1. BiSn<sub>12</sub>Zn<sub>12</sub>As<sub>6</sub>P<sub>17</sub> (P1): r²SCANh volume 23.6 Å³ per atom
2. CrB-type NbB (Cmcm), (111) surface: r2SCAN (remark: on (111), nearest to Nb) barrier to splitting adsorbed NH3 in r2SCAN 0.92 eV, transition-state energy for splitting NH3 in r2SCAN -0.31 eV
3. LiPr2Ni2 (Cmmm): r2SCAN (remark: 4f moments left out; the magnetic order is undecided) magnetic moment 0.06 μB per atom
4. PtNiV (Imm2): r2SCAN bulk modulus 254 GPa
5. Hf<sub>6</sub>N<sub>2</sub>Po (C222<sub>1</sub>): PBEsol bulk modulus 143 GPa
6. (201) VCu<sub>2</sub>I<sub>5</sub> surface (Cm): r2SCAN adsorption energy of H by r2SCAN 0.29 eV
7. Th3Ir3O11 (Pn-3): r2SCAN bulk modulus 218 GPa
8. ReNb<sub>3</sub>AgY<sub>11</sub>O<sub>28</sub> (P1): r2SCAN electronic permittivity by r2SCAN 4.62
9. Ta<sub>2</sub>Ti<sub>2</sub>Sr<sub>2</sub>NaKN<sub>8</sub> (Pm): r2SCAN magnetic moment 0.00 μB per atom
10. (0001) FeMnSi surface (P-62m): r2SCAN surface energy 1.97 J/m²
11. Sn<sub>3</sub>Pt<sub>12</sub>Mn (P4/mmm): r2SCAN density 17.86 g/cm³, energy above competing phases 3 meV/atom, cohesive energy 5.46 eV/atom, states at Fermi level 0.50 per eV per atom
12. Os<sub>4</sub>Re<sub>4</sub>HfScHo<sub>2</sub> (P3m1): r2SCAN shear modulus 63 GPa, Young's modulus 174 GPa